Simulation summary

Compound; System; Functional; Remark; d(O_ads–Hf_surf), shortest [Å]; d(H_ads–O_surf), shortest [Å]; Bader net charge of the adsorbate [e]
a-HfO2 slab with 6.7 surface OH per nm²; "H2O adsorbed on a full inhibitor layer of butanethiol (bound by BuSH + OH* → C4H9S* + H2O; 3.3 per nm²), supercell area of 1.19 nm²"; r2SCAN+rVV10; one patch of a glass that a learned potential made; 2.41; 2.26; 0.02